Relaxed structures from a DFT study of S on C's site next to vanadium (V, which isn't a vacancy) on Si's site in SiC (P63mc); 4H polytype

They can include metastable forms, forms that only their symmetry keeps from distorting, and reference structures, such as a clean host or a free molecule. Many lattices were held, and may come from another functional. Learned potentials proposed many of the starting structures, and made any amorphous part.

A supercell with the defect (47 C, 1 S, 47 Si and 1 V atoms, charge +3), relaxed in r2SCAN:
96
Lattice="9.2337 5.3311 0 -9.2337 5.3311 0 0 5.3311 10.0772" pbc="T T T"
Si -3.084 5.383 -0.001
Si 0.006 5.385 -0.001
S -1.538 2.666 1.656
C 1.571 2.668 1.883
C -6.153 5.328 1.887
C 3.074 5.328 1.887
C 6.145 5.301 1.89
C -3.097 5.359 1.891
C 0.017 5.36 1.89
C -4.615 7.995 1.889
C -1.54 8.002 1.894
C 1.536 7.995 1.89
C 4.584 7.999 1.883
C 0.011 10.632 1.89
Si -4.627 4.446 2.53
Si 1.549 4.446 2.53
Si 4.593 4.419 2.525
Si -6.124 7.097 2.524
Si -3.083 7.142 2.533
Si 0.005 7.142 2.533
Si 3.048 7.097 2.524
Si -1.539 9.76 2.538
Si 1.564 9.75 2.526
Si 0.19 1.669 2.572
Si -1.539 4.657 2.574
Si 5.968 7.002 2.572
C 1.543 4.44 4.413
C -1.538 4.451 4.413
C -6.155 7.104 4.411
C -3.074 7.112 4.44
C -0.002 7.112 4.44
C 3.078 7.103 4.411
C 6.148 7.106 4.41
C -4.618 9.771 4.414
C -1.538 9.768 4.443
C 1.542 9.77 4.415
C 4.614 9.771 4.413
C 0.009 12.436 4.409
Si -3.097 5.329 5.036
Si 0.019 5.329 5.036
Si 3.079 5.332 5.04
Si -7.68 8.003 5.044
Si -4.628 7.998 5.032
Si 1.551 7.997 5.032
Si 4.602 8.003 5.044
Si 7.695 7.997 5.02
Si -3.085 10.657 5.037
Si 0.008 10.657 5.037
Si 3.077 10.663 5.041
Si -1.538 7.994 5.052
C 0.018 5.315 6.916
C -4.641 7.988 6.918
C 1.563 7.988 6.918
C 4.616 7.995 6.921
C 6.136 10.646 6.916
C -6.156 10.661 6.925
C -3.084 10.686 6.917
C 0.005 10.687 6.917
C 3.077 10.661 6.926
C -1.54 13.328 6.907
C 1.539 13.327 6.922
C -1.54 7.995 7.074
Si -1.54 6.106 7.506
Si -3.178 8.941 7.507
Si 0.1 8.942 7.508
Si 1.549 6.214 7.555
Si -6.175 8.892 7.558
Si 3.095 8.892 7.558
Si 6.149 8.867 7.552
Si 4.604 11.546 7.556
Si -4.633 11.564 7.557
Si -1.54 11.564 7.551
Si 1.552 11.565 7.557
Si 0.004 14.198 7.553
V -1.538 7.996 9.264
C -1.539 6.104 9.421
C 1.542 6.216 9.449
C -3.174 8.942 9.426
C 0.098 8.945 9.424
C 3.091 8.887 9.45
C 6.151 8.873 9.447
C -4.624 11.56 9.449
C -1.54 11.561 9.448
C 1.546 11.562 9.449
C 0.002 14.204 9.447
C -6.168 8.886 9.45
C 4.612 11.547 9.45
Si 1.585 7.977 10.074
Si 4.617 7.997 10.075
Si 6.117 10.631 10.076
Si -6.149 10.657 10.076
Si 3.071 10.657 10.075
Si -1.539 13.338 10.076
Si 1.536 13.328 10.076
Si 4.571 13.307 10.075
Si 0.037 15.962 10.075

A supercell with the defect (47 C, 1 S, 47 Si and 1 V atoms, charge +3), relaxed in HSE06:
96
Lattice="9.2337 5.3311 0 -9.2337 5.3311 0 0 5.3311 10.0772" pbc="T T T"
Si 6.116 5.302 -0.001
Si -3.082 5.384 0
Si 0.004 5.385 0
Si 0.039 10.633 -0.001
S -1.538 2.666 1.655
C 1.571 2.668 1.882
C -6.153 5.328 1.887
C 3.074 5.327 1.886
C 6.145 5.301 1.89
C -3.097 5.359 1.891
C 0.018 5.36 1.891
C -4.615 7.995 1.889
C -1.54 8.001 1.895
C 1.536 7.995 1.889
C 4.584 7.999 1.883
C 0.011 10.631 1.89
Si -4.627 4.445 2.53
Si 1.549 4.446 2.53
Si 4.593 4.419 2.525
Si -6.124 7.097 2.524
Si -3.083 7.142 2.534
Si 0.005 7.142 2.533
Si 3.048 7.097 2.524
Si 1.564 9.75 2.526
Si -1.539 9.76 2.539
Si 0.191 1.669 2.572
Si -1.539 4.659 2.575
Si 5.967 7.001 2.572
C 1.543 4.439 4.413
C -1.538 4.451 4.414
C -6.155 7.103 4.411
C -3.073 7.112 4.441
C -0.003 7.112 4.441
C 3.079 7.102 4.41
C 6.148 7.106 4.41
C -4.618 9.771 4.414
C -1.538 9.767 4.444
C 1.542 9.77 4.415
C 4.614 9.77 4.413
C 0.009 12.436 4.41
Si -3.097 5.329 5.036
Si 0.019 5.329 5.036
Si 3.079 5.331 5.039
Si -7.68 8.002 5.044
Si -4.629 7.997 5.031
Si 1.552 7.997 5.031
Si 4.602 8.002 5.044
Si 7.695 7.997 5.02
Si -3.085 10.658 5.037
Si 0.008 10.657 5.037
Si 3.077 10.662 5.04
Si -1.538 7.994 5.054
C 0.018 5.315 6.917
C -4.641 7.988 6.918
C 1.563 7.988 6.917
C 4.616 7.995 6.922
C 6.136 10.646 6.916
C -6.156 10.661 6.925
C -3.084 10.686 6.918
C 0.005 10.687 6.917
C 3.077 10.661 6.926
C -1.54 13.328 6.907
C 1.539 13.327 6.922
C -1.539 7.996 7.078
Si -1.54 6.106 7.504
Si -3.178 8.942 7.506
Si 0.101 8.943 7.506
Si 1.549 6.214 7.555
Si -6.174 8.891 7.557
Si 3.094 8.892 7.557
Si 6.149 8.868 7.552
Si 4.604 11.546 7.555
Si -4.632 11.564 7.557
Si -1.54 11.564 7.551
Si 1.552 11.564 7.557
Si 0.004 14.199 7.553
V -1.538 7.997 9.258
C -1.539 6.117 9.422
C 1.543 6.216 9.449
C -3.164 8.936 9.426
C 0.088 8.939 9.425
C 3.089 8.887 9.449
C 6.152 8.876 9.447
C 4.611 11.547 9.45
C -4.623 11.559 9.449
C -1.54 11.563 9.448
C 1.544 11.561 9.449
C 0.002 14.207 9.447
C -6.166 8.886 9.45
Si 1.584 7.976 10.075
Si 4.617 7.997 10.074
Si -6.148 10.657 10.075
Si 3.07 10.657 10.074
Si -1.539 13.339 10.076
Si 1.536 13.328 10.075
Si 4.572 13.306 10.075

A supercell with the defect (47 C, 1 S, 47 Si and 1 V atoms, charge +3), relaxed in PBEsol:
96
Lattice="9.2337 5.3311 0 -9.2337 5.3311 0 0 5.3311 10.0772" pbc="T T T"
Si -3.083 5.383 0
Si 0.006 5.385 -0.001
Si -1.539 8.007 0
Si 1.536 7.997 -0.001
S -1.537 2.666 1.626
C 1.571 2.67 1.881
C -6.154 5.328 1.887
C 3.075 5.328 1.886
C 6.148 5.3 1.89
C -3.099 5.358 1.891
C 0.02 5.359 1.89
C -4.615 7.995 1.89
C -1.54 8 1.894
C 1.535 7.995 1.89
C 4.584 8.002 1.882
C 0.008 10.63 1.89
Si -4.628 4.446 2.53
Si 1.55 4.446 2.529
Si 4.594 4.42 2.525
Si -6.126 7.097 2.524
Si -3.082 7.141 2.536
Si 0.004 7.141 2.535
Si 3.049 7.097 2.524
Si -1.539 9.759 2.541
Si 1.563 9.751 2.526
Si 0.186 1.672 2.57
Si -1.539 4.653 2.572
Si 5.972 7.005 2.57
C -1.538 4.449 4.414
C 1.544 4.44 4.413
C -6.156 7.104 4.411
C -3.073 7.112 4.442
C -0.003 7.112 4.441
C 3.08 7.103 4.41
C 6.151 7.108 4.411
C -4.617 9.772 4.414
C -1.538 9.766 4.445
C 1.541 9.771 4.415
C 4.613 9.771 4.413
C 0.007 12.438 4.41
Si -3.097 5.329 5.036
Si 0.019 5.329 5.036
Si 3.08 5.332 5.04
Si -7.681 8.003 5.044
Si -4.628 7.998 5.031
Si 1.551 7.997 5.031
Si 4.603 8.003 5.043
Si 7.695 7.998 5.022
Si -3.084 10.659 5.037
Si 0.007 10.658 5.037
Si 3.076 10.663 5.041
Si -1.538 7.994 5.061
C 0.02 5.314 6.917
C -4.642 7.987 6.918
C 1.564 7.987 6.918
C 4.616 7.995 6.921
C 6.134 10.645 6.917
C -6.155 10.66 6.925
C -3.083 10.688 6.919
C 0.004 10.689 6.918
C 3.076 10.661 6.926
C -1.54 13.329 6.908
C 1.538 13.327 6.922
C -1.54 7.995 7.075
Si -1.54 6.105 7.508
Si -3.178 8.942 7.509
Si 0.101 8.943 7.509
Si 1.55 6.214 7.555
Si -6.175 8.892 7.558
Si 3.094 8.892 7.558
Si 6.149 8.867 7.554
Si 4.603 11.545 7.557
Si -4.633 11.564 7.558
Si -1.54 11.565 7.553
Si 1.552 11.565 7.558
Si 0.003 14.198 7.554
V -1.538 7.996 9.249
C -1.539 6.109 9.424
C 1.542 6.216 9.449
C -3.17 8.939 9.43
C 0.094 8.943 9.427
C 3.091 8.887 9.449
C 6.151 8.873 9.447
C -4.624 11.56 9.449
C -1.54 11.562 9.448
C 1.546 11.563 9.449
C 0.002 14.204 9.447
C -6.168 8.887 9.45
C 4.611 11.546 9.45
Si 1.584 7.977 10.074
Si 4.617 7.997 10.076
Si 6.117 10.632 10.076
Si -6.149 10.657 10.075
Si 3.071 10.657 10.074
Si 4.572 13.307 10.075
Si 0.037 15.963 10.076

A supercell with the defect (47 C, 1 S, 47 Si and 1 V atoms, charge +3), relaxed in RPBE:
96
Lattice="9.2337 5.3311 0 -9.2337 5.3311 0 0 5.3311 10.0772" pbc="T T T"
Si -3.085 5.384 -0.001
Si 0.007 5.386 -0.001
Si -1.539 8.006 -0.001
S -1.537 2.666 1.643
C 1.571 2.67 1.881
C -6.154 5.328 1.887
C 3.075 5.328 1.886
C 6.147 5.299 1.89
C -3.1 5.359 1.89
C 0.02 5.359 1.89
C -4.615 7.995 1.89
C -1.54 8 1.894
C 1.536 7.995 1.89
C 4.583 8.002 1.882
C 0.009 10.629 1.89
Si -4.628 4.446 2.53
Si 1.55 4.446 2.53
Si 4.594 4.42 2.526
Si -6.125 7.097 2.524
Si -3.082 7.141 2.535
Si 0.004 7.141 2.535
Si 3.049 7.097 2.524
Si -1.538 9.759 2.541
Si 1.563 9.751 2.526
Si 0.189 1.67 2.572
Si -1.539 4.656 2.574
Si 5.969 7.003 2.572
C -1.538 4.449 4.415
C 1.544 4.44 4.413
C -6.156 7.104 4.411
C -3.073 7.112 4.441
C -0.003 7.112 4.441
C 3.079 7.103 4.41
C 6.15 7.108 4.411
C -4.617 9.772 4.414
C -1.538 9.767 4.444
C 1.541 9.771 4.415
C 4.613 9.771 4.413
C 0.007 12.438 4.411
Si -3.097 5.329 5.036
Si 0.019 5.329 5.036
Si 3.08 5.332 5.04
Si -7.681 8.003 5.044
Si -4.628 7.998 5.03
Si 1.551 7.997 5.031
Si 4.603 8.003 5.044
Si 7.695 7.997 5.022
Si -3.085 10.658 5.037
Si 0.008 10.658 5.037
Si 3.076 10.662 5.04
Si -1.538 7.994 5.059
C 0.02 5.314 6.917
C -4.643 7.987 6.918
C 1.565 7.987 6.917
C 4.616 7.995 6.921
C 6.134 10.645 6.916
C -6.155 10.66 6.925
C -3.083 10.689 6.918
C 0.004 10.689 6.917
C 3.076 10.661 6.926
C -1.54 13.329 6.908
C 1.538 13.327 6.922
C -1.54 7.996 7.068
Si -1.54 6.105 7.506
Si -3.178 8.942 7.507
Si 0.101 8.943 7.507
Si 1.55 6.214 7.555
Si -6.175 8.892 7.558
Si 3.095 8.892 7.558
Si 6.149 8.867 7.554
Si 4.604 11.545 7.556
Si -4.633 11.564 7.557
Si -1.54 11.565 7.553
Si 1.552 11.565 7.558
Si 0.003 14.198 7.554
V -1.538 7.997 9.259
C -1.539 6.101 9.424
C 1.542 6.216 9.449
C -6.169 8.887 9.45
C -3.177 8.943 9.429
C 0.101 8.947 9.427
C 3.092 8.888 9.449
C 6.151 8.872 9.447
C 4.612 11.547 9.45
C -4.626 11.561 9.448
C -1.54 11.561 9.448
C 1.547 11.563 9.449
C 0.002 14.203 9.447
Si 1.585 7.977 10.073
Si 4.617 7.997 10.075
Si 6.117 10.63 10.076
Si -6.15 10.658 10.075
Si 3.071 10.658 10.074
Si 1.536 13.328 10.076
Si 4.57 13.308 10.074
Si 0.038 15.961 10.075
